* wet-chemical oxidation of the Ge-Ge bond in a Ge(OH)3-GeH3 cluster representing germanium by aqueous PAA (peracetic acid), 3 further explicit waters, etchant at 1 mol/L, multistep oxidation: ωB97M-V/SMD//B3LYP-D4 (remark: this method missed its lab check; the change with temperature is unreliable; ωB97M-V's barriers for Ge and SiGe are far above those from measured etch rates) Gibbs energy barrier at 80 °C (largest rise from the reactants or any minimum reached first) 132.7 kJ/mol, log10 of the Eyring rate per bond in s⁻¹ (80 °C, 1 mol/L of etchant) -6.8
* aqueous cleavage of the Si-N bond of Si(OH)3-NHSiH3 (a cluster model of silicon nitride) by water (helped by NH4⁺), 3 further explicit waters, etchant at 1 mol/L, associative path: ωB97M-V/SMD//B3LYP-D4 (remark: this method missed its lab check; the change with temperature is unreliable; ωB97M-V's Si-N barriers are far below those from measured etch rates) Gibbs energy barrier at 80 °C (largest rise from the reactants or any minimum reached first) 83.1 kJ/mol, log10 of the Eyring rate per bond in s⁻¹ (80 °C, 1 mol/L of etchant) 0.6
* aqueous cleavage of the Ge-O bond of Ge(GeH3)3-OH (a cluster model of germanium) by HF2⁻, 3 further explicit waters, etchant at 1 mol/L, associative path: ωB97M-V/SMD//B3LYP-D4 (remark: this method missed its lab check; the change with temperature is unreliable) Gibbs energy barrier at 80 °C (largest rise from the reactants or any minimum reached first) 65.8 kJ/mol, log10 of the Eyring rate per bond in s⁻¹ (80 °C, 1 mol/L of etchant) 3.1
* aqueous cleavage of the Si-Si bond of Si(OSiH3)2(SiH3)-SiH3 (a cluster model of silicon under its native oxide) by F⁻, 3 further explicit waters, etchant at 1 mol/L, associative path: ωB97M-V/SMD//B3LYP-D4 (remark: this method missed its lab check; the change with temperature is unreliable; rough, as its top isn't a saddle) Gibbs energy barrier at 80 °C (largest rise from the reactants or any minimum reached first) 81.9 kJ/mol, log10 of the Eyring rate per bond in s⁻¹ (80 °C, 1 mol/L of etchant) 0.7
* Si(NHSiH3)2(NH2)-NHSiH3 + H2O reaction in aqueous solution (Si–N cleavage, silicon nitride cluster model), 3 further explicit waters, in pure water, associative path: ωB97M-V/SMD//B3LYP-D4 (remark: this method missed its lab check; the change with temperature is unreliable; ωB97M-V's Si-N barriers are far below those from measured etch rates) Gibbs energy barrier at 80 °C (largest rise from the reactants or any minimum reached first) 95.7 kJ/mol, log10 of the Eyring rate per bond in s⁻¹ (80 °C, in pure water) -1.3, Gibbs energy barrier at 160 °C (largest rise from the reactants or any minimum reached first) 110.3 kJ/mol, log10 of the Eyring rate per bond in s⁻¹ (160 °C, in pure water) -0.3
* HF2⁻-induced splitting of SiH2(OH)-Ge(SiH3)3 (SiGe model cluster) at its Si–Ge bond under aqueous conditions, 3 further explicit waters, etchant at 1 mol/L, associative path: ωB97M-V/SMD//B3LYP-D4 (remark: this method missed its lab check; the change with temperature is unreliable; rough, as its top isn't a saddle; ωB97M-V's barriers for Ge and SiGe are far above those from measured etch rates) Gibbs energy barrier at 80 °C (largest rise from the reactants or any minimum reached first) 71.3 kJ/mol, log10 of the Eyring rate per bond in s⁻¹ (80 °C, 1 mol/L of etchant) 2.3
* aqueous Si–N cleavage of the Si(NH2)2F-N(SiH3)2 cluster model of SiN_x with water as the reactant and H3PO4 as the promoter, 3 further explicit waters, etchant at 1 mol/L, associative path: ωB97M-V/SMD//B3LYP-D4 (remark: this method missed its lab check; the change with temperature is unreliable; ωB97M-V's Si-N barriers are far below those from measured etch rates) Gibbs energy barrier at 80 °C (largest rise from the reactants or any minimum reached first) 37.1 kJ/mol, log10 of the Eyring rate per bond in s⁻¹ (80 °C, 1 mol/L of etchant) 7.4, Gibbs energy barrier at 160 °C (largest rise from the reactants or any minimum reached first) 53.2 kJ/mol, log10 of the Eyring rate per bond in s⁻¹ (160 °C, 1 mol/L of etchant) 6.5
* Si-N bond breaking by H2O in the water-solvated Si(OH)3-NHSi(CH3)3 cluster model of SiCN, 3 further explicit waters, in pure water, associative path: ωB97M-V/SMD//B3LYP-D4 (remark: this method missed its lab check; the change with temperature is unreliable; ωB97M-V's Si-N barriers are far below those from measured etch rates) Gibbs energy barrier at 80 °C (largest rise from the reactants or any minimum reached first) 93.1 kJ/mol, log10 of the Eyring rate per bond in s⁻¹ (80 °C, in pure water) -0.9, Gibbs energy barrier at 160 °C (largest rise from the reactants or any minimum reached first) 109.3 kJ/mol, log10 of the Eyring rate per bond in s⁻¹ (160 °C, in pure water) -0.2
* aqueous reaction of H3PO4 with Si(OH)3–NH2 (a molecular model of silicon nitride) to cleave the Si–N linkage, 2 further explicit waters, etchant at 1 mol/L, associative path: ωB97M-V/SMD//B3LYP-D4 (remark: this method missed its lab check; the change with temperature is unreliable; ωB97M-V's Si-N barriers are far below those from measured etch rates) Gibbs energy barrier at 80 °C (largest rise from the reactants or any minimum reached first) 28.9 kJ/mol, log10 of the Eyring rate per bond in s⁻¹ (80 °C, 1 mol/L of etchant) 8.6, Gibbs energy barrier at 160 °C (largest rise from the reactants or any minimum reached first) 28.6 kJ/mol, log10 of the Eyring rate per bond in s⁻¹ (160 °C, 1 mol/L of etchant) 9.5
* breaking of the germanium–germanium bond in Ge(GeH3)(OH)2-GeH3 (a molecular model of germanium) by the HF2⁻ anion with the NH4⁺ cation in water, 3 further explicit waters, etchant at 1 mol/L, its parts already together, direct path with no adduct: ωB97M-V/SMD//B3LYP-D4 (remark: this method missed its lab check; the change with temperature is unreliable; ωB97M-V's barriers for Ge and SiGe are far above those from measured etch rates) Gibbs energy barrier at 80 °C (largest rise from the reactants or any minimum reached first) 137.0 kJ/mol, log10 of the Eyring rate per bond in s⁻¹ (80 °C, 1 mol/L of preassociated etchant) -7.4
* splitting of the Si–N linkage of Si(OSiH3)3-NHSiH3 (a molecular model of silicon oxynitride) by HF acting with the H3O⁺ cation in aqueous media, 3 further explicit waters, etchant at 1 mol/L, its parts already together, associative path: ωB97M-V/SMD//B3LYP-D4 (remark: this method missed its lab check; the change with temperature is unreliable; ωB97M-V's Si-N barriers are far below those from measured etch rates) Gibbs energy barrier at 80 °C (largest rise from the reactants or any minimum reached first) 45.5 kJ/mol, log10 of the Eyring rate per bond in s⁻¹ (80 °C, 1 mol/L of preassociated etchant) 6.1
* wet-etch step in which aqueous HF2⁻ cleaves the Ge-H bond of the Ge cluster model Ge(GeH3)(OH)2-H, 3 further explicit waters, etchant at 1 mol/L, associative path: ωB97M-V/SMD//B3LYP-D4 (remark: this method missed its lab check; the change with temperature is unreliable; ωB97M-V's barriers for Ge and SiGe are far above those from measured etch rates) Gibbs energy barrier at 80 °C (largest rise from the reactants or any minimum reached first) 123.8 kJ/mol, log10 of the Eyring rate per bond in s⁻¹ (80 °C, 1 mol/L of etchant) -5.4
* the aqueous cleavage of the Ge-O bond of GeCl(OH)2-OGeH3 (a cluster model of GeO2) by F⁻, 3 further explicit waters, etchant at 1 mol/L, associative path: ωB97M-V/SMD//B3LYP-D4 (remark: this method missed its lab check; the change with temperature is unreliable) Gibbs energy barrier at 80 °C (largest rise from the reactants or any minimum reached first) 65.9 kJ/mol, log10 of the Eyring rate per bond in s⁻¹ (80 °C, 1 mol/L of etchant) 3.1
* aqueous cleavage of the Ge-N bond of Ge(OH)3-NHGeH3 (a cluster model of germanium oxynitride) by acid hydrolysis with H3O⁺, 3 further explicit waters, etchant at 1 mol/L, associative path: ωB97M-V/SMD//B3LYP-D4 (remark: this method missed its lab check; the change with temperature is unreliable) Gibbs energy barrier at 80 °C (largest rise from the reactants or any minimum reached first) 49.1 kJ/mol, log10 of the Eyring rate per bond in s⁻¹ (80 °C, 1 mol/L of etchant) 5.6, Gibbs energy barrier at 160 °C (largest rise from the reactants or any minimum reached first) 63.8 kJ/mol, log10 of the Eyring rate per bond in s⁻¹ (160 °C, 1 mol/L of etchant) 5.3
* aqueous cleavage of the Zn-O bond of Zn(OH)(H2O)2-OGa(OH)2(H2O) (a cluster model of an oxide of In, Ga, Zn or Sn, such as IGZO or ITO) by oxalic acid, 3 further explicit waters, etchant at 1 mol/L, a path on which the metal first binds the new group: ωB97M-V/SMD//B3LYP-D4 (remark: this method missed its lab check; the change with temperature is unreliable; the metal has fewer neighbors than in many solids, so may react far more easily than its film; the metal may hold too few waters; ωB97M-V's barriers on metals are below measured ones; forms with a further bridge, which can be much lower, were left out) Gibbs energy barrier at 80 °C (largest rise from the reactants or any minimum reached first) 29.0 kJ/mol, log10 of the Eyring rate per bond in s⁻¹ (80 °C, 1 mol/L of etchant) 8.6
* Si–Si bond oxidation in Si(OH)3-SiH2OH (Si cluster model) by aqueous HO2⁻, 3 further explicit waters, etchant at 1 mol/L, multistep oxidation: ωB97M-V/SMD//B3LYP-D4 (remark: this method missed its lab check; the change with temperature is unreliable; rough, as its top isn't a saddle) Gibbs energy barrier at 80 °C (largest rise from the reactants or any minimum reached first) 26.9 kJ/mol, log10 of the Eyring rate per bond in s⁻¹ (80 °C, 1 mol/L of etchant) 8.9
* OH⁻-induced splitting of Si(OSiH3)2Cl-OSiH3 (SiO2 model cluster) at its Si–O bond under aqueous conditions, 3 further explicit waters, etchant at 1 mol/L, associative path: ωB97M-V/SMD//B3LYP-D4 (remark: this method missed its lab check; the change with temperature is unreliable) Gibbs energy barrier at 80 °C (largest rise from the reactants or any minimum reached first) 71.6 kJ/mol, log10 of the Eyring rate per bond in s⁻¹ (80 °C, 1 mol/L of etchant) 2.3
* aqueous cleavage of the Si-N bond of Si(NH2)-NH at a corner of the cage Si4(NH)6, whose other corners bear H (a cluster model of silicon nitride) by water, 3 further explicit waters, in pure water, associative path: ωB97M-V/SMD//B3LYP-D4 (remark: this method missed its lab check; the change with temperature is unreliable; ωB97M-V's Si-N barriers are far below those from measured etch rates) Gibbs energy barrier at 80 °C (largest rise from the reactants or any minimum reached first) 87.3 kJ/mol, log10 of the Eyring rate per bond in s⁻¹ (80 °C, in pure water) 0.0, Gibbs energy barrier at 160 °C (largest rise from the reactants or any minimum reached first) 100.9 kJ/mol, log10 of the Eyring rate per bond in s⁻¹ (160 °C, in pure water) 0.8
* reaction of OH⁻ with the SiGe oxide model cluster Ge(OH)2F-OSiH3 in water that breaks the Ge–O bond, 3 further explicit waters, etchant at 1 mol/L, associative path: ωB97M-V/SMD//B3LYP-D4 (remark: this method missed its lab check; the change with temperature is unreliable) Gibbs energy barrier at 80 °C (largest rise from the reactants or any minimum reached first) 52.6 kJ/mol, log10 of the Eyring rate per bond in s⁻¹ (80 °C, 1 mol/L of etchant) 5.1
* Si–O cleavage reaction Si(OH)3–OGa(OH)2(H2O) + F⁻ in water (gallium silicate cluster model), 3 further explicit waters, etchant at 1 mol/L, associative path: ωB97M-V/SMD//B3LYP-D4 (remark: this method missed its lab check; the change with temperature is unreliable; a lower path may exist; the metal has fewer neighbors than in many solids, so may react far more easily than its film; the metal may hold too few waters; forms with a further bridge, which can be much lower, were left out) Gibbs energy barrier at 80 °C (largest rise from the reactants or any minimum reached first) 68.3 kJ/mol, log10 of the Eyring rate per bond in s⁻¹ (80 °C, 1 mol/L of etchant) 2.8
* the aqueous cleavage of the Hf-O bond of Hf(OH)3-OY(OH)2(H2O) (a cluster model of doped or mixed HfO2) by OH⁻, 3 further explicit waters, etchant at 1 mol/L, hydrolysis: ωB97M-V/SMD//B3LYP-D4 (remark: this method missed its lab check; the change with temperature is unreliable; the metal has fewer neighbors than in many solids, so may react far more easily than its film; the metal may hold too few waters; ωB97M-V's barriers on metals are below measured ones; forms with a further bridge, which can be much lower, were left out) Gibbs energy barrier at 80 °C (largest rise from the reactants or any minimum reached first) 64.9 kJ/mol, log10 of the Eyring rate per bond in s⁻¹ (80 °C, 1 mol/L of etchant) 3.3
* rupture by the aqueous HF2⁻ anion of the silicon-silicon bond in the Si(OSiH3)(SiH3)2-SiH3 cluster used to model silicon covered by its native oxide, 3 further explicit waters, etchant at 1 mol/L, direct path with no adduct: ωB97M-V/SMD//B3LYP-D4 (remark: this method missed its lab check; the change with temperature is unreliable; B3LYP-D4 and ωB97M-V disagree, so the saddle may be misplaced; a lower path may exist) Gibbs energy barrier at 80 °C (largest rise from the reactants or any minimum reached first) 105.9 kJ/mol, log10 of the Eyring rate per bond in s⁻¹ (80 °C, 1 mol/L of etchant) -2.8
* aqueous oxidation of the Si-H bond of Si(OH)-H on an edge of a ten-atom cage cut from silicon and capped with H, as on a (100) face (a cluster model of silicon) by peracetic acid, 3 further explicit waters, etchant at 1 mol/L, multistep oxidation: ωB97M-V/SMD//B3LYP-D4 (remark: this method missed its lab check; the change with temperature is unreliable) Gibbs energy barrier at 80 °C (largest rise from the reactants or any minimum reached first) 107.3 kJ/mol, log10 of the Eyring rate per bond in s⁻¹ (80 °C, 1 mol/L of etchant) -3.0
* the aqueous cleavage of the Ge-Si bond of Ge(GeH3)2(OH)-SiH3 (a cluster model of SiGe) by HF2⁻, 3 further explicit waters, etchant at 1 mol/L, direct path with no adduct: ωB97M-V/SMD//B3LYP-D4 (remark: this method missed its lab check; the change with temperature is unreliable; ωB97M-V's barriers for Ge and SiGe are far above those from measured etch rates) Gibbs energy barrier at 80 °C (largest rise from the reactants or any minimum reached first) 156.2 kJ/mol, log10 of the Eyring rate per bond in s⁻¹ (80 °C, 1 mol/L of etchant) -10.2